Calculated properties

rhombohedral IrCa3NaO6 (R-3c) by r²SCAN -> density 5.23 g/cm³, energy above competing phases -3 meV/atom, cohesive energy 5.21 eV/atom
Th2NiN (Cmcm) by LDA -> density 12.03 g/cm³, energy above competing phases 147 meV/atom, states at Fermi level 0.65 per eV per atom
orthorhombic VTe3 (010) (Cmcm) by r²SCAN+rVV10 -> surface energy 0.23 J/m2
ZrNbRh6 (P63/mmc) by r²SCAN -> bulk modulus 252 GPa
LaTc4Ge2 (Cmmm) by r²SCAN -> density 8.96 g/cm³, energy above competing phases -59 meV/atom, cohesive energy 5.71 eV/atom, states at Fermi level 0.52 per eV per atom
Ni3RhSe8 (R-3), (10-11) surface by r²SCAN -> surface energy 0.44 J/m2
monoclinic SnTeO4F2 (P2/c) by r²SCAN+rVV10 -> calculated band gap 2.10 eV
trigonal Al2Ta5C4N4 (P-3m1) by r²SCAN -> density 10.81 g/cm³, energy above competing phases 173 meV/atom, cohesive energy 7.31 eV/atom, states at Fermi level 0.20 per eV per atom